Simulation summary

Crystal  System  Method  Remark  Segregation energy relative to a substitutional site in bulk NiAl (negative = favorable segregation) [eV]
NiAl (CsCl prototype), Σ3 (111)[1-10] symmetric tilt grain boundary, Mg on Al site  solute swapped for an Al atom 1.8 Å from the plane of the boundary, one per 0.57 nm² of boundary area  DFT-r2SCAN  not checked against measurements  -0.15